Calculated properties

compound  symmetry  case  theory  magnetic moment [μB per atom]
RuCo2Ni  Cm  sheared by +1.5% between the [100] and [010] axes  BLYP  0.75